Simulation summary

Ru(CH3C(CH)CHC(CH2)CH3) adsorbed on Ru(10-15) precovered with 13.3 O per nm², simulation cell of 1.35 nm² in the surface plane / r2SCAN+rVV10//rev-vdW-DF2 (remark: the same calculation in rev-vdW-DF2 missed its lab check on clean surfaces; the layer rearranges into a higher form than its reference, and a lower one may exist; the search may have missed a lower arrangement of the layer; it binds differently on the clean surface) / change in adsorbate binding energy from the clean surface (positive = weakened, negative = strengthened): 3.17 eV